r²SCAN predicts that the point defect V_Zn× in Pd2 Zn1 Zr1 (Pmmn) has a vacancy-induced change in total magnetic moment of 0.00 Bohr magnetons.
r²SCAN gives Cu1 Pb1 Sm1 (P6_3mc) a bulk modulus K of 75 GPa.
r²SCAN+rVV10 gives Hf11 N12 (P-1) a bulk modulus K of 269 GPa.
r²SCAN gives Ti2Nb2SiC3 (P63/mmc) a heat of formation of -0.81 eV per atom.